| compound | space group | case | method | remark | result |
|---|---|---|---|---|---|
| SnInAu₂ | #160 | - | DFT (r2SCAN) | - | cell parameter a 4.090 Å; c-axis length 19.14 Å; density ρ 11.27 g/cm³; mean nearest-neighbor separation 2.830 Å |
| Ga₂ZnTi₅ | #139 | - | DFT (r2SCAN) | - | cell parameter a 4.000 Å; c-axis length 15.81 Å; density ρ 5.831 g/cm³; mean nearest-neighbor separation 2.788 Å |
| CuMn₃ | #59 | ε_[001] = -1.5%, uniaxial | DFT (r2SCAN) | doubtful | mean density of states in a window of roughly ±0.2 eV centred on EF 0.766 states/eV per atom; spin polarisation near the Fermi level -35.41 %; maximum atom-resolved spin moment 2.870 μB |
| Sn₂MoS₆ | #162 | - | rev-vdW-DF2 | - | atomic volume 21.7 Å3/atom |